DFT results

rev-vdW-DF2 gives F-precovered Mo(321) (10.8 × 10¹⁴ F cm⁻²): H2* → 2 H* (periodic surface cell of 1.11 square nanometres) (remark: this method missed its lab check on clean surfaces' barriers; it binds differently on the clean surface) a change in apparent activation energy relative to the clean surface, both measured from the gas phase of 0.75 eV.
optB88-vdW//rev-vdW-DF2 gives the reaction CH3OH* → CH3* + OH* on Ru(0001) precovered with 1.3 (EtCp) per nm² (periodic surface cell of 1.59 square nanometres) (remark: the same calculation in rev-vdW-DF2 missed its lab check on clean surfaces' barriers; only an estimate, as no saddle converged; the clean surface's cell may differ in width) a change in apparent activation energy relative to the clean surface, both measured from the gas phase of -0.17 eV.
r2SCAN+rVV10//rev-vdW-DF2 predicts that RhCl(CO)2* + O* → RhCl(CO)* + CO2* on Rh(111) (6.0 O/nm² precoverage) (periodic surface cell of 1.01 square nanometres) (remark: the same calculation in rev-vdW-DF2 missed its lab check on clean surfaces' barriers; the layer rearranges into a higher form than its reference, and a lower one may exist; the barrier may be too low, as DFT didn't follow the whole path; the clean surface's value is doubtful; the slab's lower magnetic state isn't used) has a change in apparent activation energy relative to the clean surface, both measured from the gas phase of 1.23 eV.